Y5Pd4Ga (space group P4/mmm) by r2SCAN meta-GGA → spectral width of the indefinite-permittivity range 0.00 eV, average interband contribution to Im(ε) in the 800–2500 nm range 28
Au<sub>3</sub>CaIn<sub>2</sub> (space group P6/mmm) by r2SCAN meta-GGA → spectral width of the indefinite-permittivity range 0.00 eV, average interband contribution to Im(ε) in the 800–2500 nm range 40
Ag<sub>4</sub>RhZn<sub>5</sub> (space group P4/mmm) by r2SCAN meta-GGA → spectral width of the indefinite-permittivity range 0.00 eV, average interband contribution to Im(ε) in the 800–2500 nm range 34
Mg6GaSn2 (space group Immm) by r2SCAN meta-GGA → spectral width of the indefinite-permittivity range 0.00 eV, average interband contribution to Im(ε) in the 800–2500 nm range 5.1
In3Ga8Sn (space group R3m) by r2SCAN meta-GGA → spectral width of the indefinite-permittivity range 0.00 eV, average interband contribution to Im(ε) in the 800–2500 nm range 105
ordered Sr<sub>0.5</sub>Ca<sub>2.5</sub>Zn<sub>2</sub> (space group P4/mmm) by r2SCAN meta-GGA → spectral width of the indefinite-permittivity range 0.00 eV, average interband contribution to Im(ε) in the 800–2500 nm range 18
BiLaRh<sub>2</sub> (space group Pnma) by r2SCAN meta-GGA → spectral width of the indefinite-permittivity range 0.00 eV, average interband contribution to Im(ε) in the 800–2500 nm range 45
Sc<sub>2</sub>Zn<sub>7</sub> (space group Cmcm) by r2SCAN meta-GGA → spectral width of the indefinite-permittivity range 0.00 eV, average interband contribution to Im(ε) in the 800–2500 nm range 50
CaLaSeTe (space group R3m) by r2SCAN+rVV10 → spectral width of the indefinite-permittivity range 0.00 eV, average interband contribution to Im(ε) in the 800–2500 nm range 4.1
Fe4Ni3 (space group I4/mmm) by r2SCAN meta-GGA → spectral width of the indefinite-permittivity range 0.00 eV, average interband contribution to Im(ε) in the 800–2500 nm range 25
La<sub>2</sub>Pt<sub>4</sub>SbSn<sub>3</sub> (space group P-4m2) by r2SCAN meta-GGA → spectral width of the indefinite-permittivity range 0.00 eV, average interband contribution to Im(ε) in the 800–2500 nm range 28
Cs<sub>2</sub>F<sub>12</sub>ScZn<sub>3</sub> (space group R-3m) by r2SCAN meta-GGA → spectral width of the indefinite-permittivity range 0.55 eV, average interband contribution to Im(ε) in the 800–2500 nm range 1.5